{"formula": "the reaction Rh(Me-amd)(CO)2* → Rh(CH3NC(CH3)NCH2)(CO)2* + H* on Rh(111) precovered with 23.5 B per nm²", "case": "1.57 nm² cell, Me-amd: N,N'-dimethylacetamidinate", "xc": "harmonic transition-state theory on optB88-vdW//rev-vdW-DF2", "remark": "the same calculation in rev-vdW-DF2 missed its lab check on clean surfaces' barriers; the surface itself rearranges; the layer rearranges into a lower form than its reference; an adsorbed state may be short-lived; the layer has a lower arrangement that the search missed; the search may have missed a lower arrangement of the layer", "log10 of the reverse rate coefficient in s⁻¹ per surface site at 300 °C, for unit coverages of the reacting species": -4.1}